Computed values

Calculations on the first transition state in the aqueous cleavage of the Si-C bond of SiF3-C≡CH (a cluster model of a low-k film, as made or after a plasma) by acid hydrolysis with H3O⁺ (3 further explicit waters, etchant at 1 mol/L, associative path; at this point: Si-O forms and 2 H transfers) with ωB97M-V/SMD//B3LYP-D4 yield a Si–C(leaving group) Wiberg bond index of 0.75, an IAO partial charge of the central Si of 1.94 e, an IAO charge on the leaving C of -0.51 e and a Si-O WBO (bond being formed) of 0.41. Calculations on Ir on Mg's site in MgZnSe2 in P-4m2 (an ordered alloy) with r²SCAN+rVV10 (remark: the spin is unsure) yield an Ir site-projected magnetic moment inside the PAW augmentation sphere, defect charge 0 of 1.77 μ_B and an Ir site-projected magnetic moment inside the PAW augmentation sphere, defect charge -1 of 1.26 μ_B. With r²SCAN+rVV10, we obtain for the reaction Ga(C2H5)3(g) + NH2* → NH(Ga(C2H5)2)* + C2H6(g) (exchange with a surface group; the two bonds swap partners) at a surface Al atom on otherwise clean (10-10)-oriented AlN surface (neighbouring N capped by H, 1.23 nm² simulation cell) (remark: crowded by its periodic images) a TS distance between the Ga and N atoms that become bonded of 1.97 Å, a TS distance between the C and H atoms that become bonded of 1.42 Å, a d(Ga–C) at the TS (bond cleaved) of 2.28 Å, a d(N–H) at the TS (bond cleaved) of 1.36 Å and a lower bound on ν_imag at the transition state of 1471 1/cm. Calculations on EtOH adsorbed on α-cristobalite SiO2(101) with 4.9 Cl per nm² (0.61 intact molecules per nm²) with HSE06-D3//r²SCAN+rVV10 (remark: not checked against measurements) yield an adsorption energy E_ads (negative = exothermic) of -0.40 eV. Calculations on Bi on Zn's site in wurtzite ZnO in P63mc (charge +2, spin 1/2, about C3v symmetry, nucleus: Bi with 4 O at 2.10 to 2.11 Å, part of the defect, 2.1 Å from the atom with the most spin) with HSE06 hybrid DFT (remark: the isotropic part lacks core polarization) yield an isotropic ²⁰⁹Bi hyperfine coupling a of 19480 MHz and an anisotropic ²⁰⁹Bi hyperfine constant b (A∥ = a + 2b) of 12.3 MHz. Calculations on an extra Mo atom in amorphous AlN (charge +2, mean over cells' lowest sites) with r2SCAN meta-GGA (remark: a learned potential made the glass) yield a Bader effective charge of Mo, positive for electron loss of 0.72 e and a net spin moment of 1.3 μ_B. Calculations on Ca_Hf–Sn_Hf in monoclinic HfO2 in No. 14 (charge -1, spin 1/2, about C1 symmetry, nucleus: O with 1 Sn at 2.00 Å, 1 Hf at 2.09 Å, 1 O at 2.16 Å and 1 Ca at 2.44 Å, with the most spin) with PBEsol on HSE06 geometries (remark: this charge is never the stable one) yield a ¹⁷O A_iso of -31.1 MHz, an electron–nuclear dipolar coupling constant T for ¹⁷O (A∥ = A_iso + 2T) of -67.6 MHz and an atomic spin population (Voronoi partitioning) of 0.437 electrons. Calculations on outward diffusive transport of oxygen at the stepped (211)-oriented Ir surface (O_sub → O_ads between lowest-energy sites, starting depth ≤ 2.15 Å, weakest-bound of 11 adatoms per cell (15.1 nm⁻²), the rest coadsorbed) with r²SCAN+rVV10 + harmonic transition-state theory on rescaled rev-vdW-DF2 geometries and vibrations (remark: not checked against measurements) yield a log₁₀(k/s⁻¹) at 200 °C of -13.7, a log₁₀(k/s⁻¹) at 300 °C of -9.0 and a log₁₀(k/s⁻¹) at 400 °C of -5.7.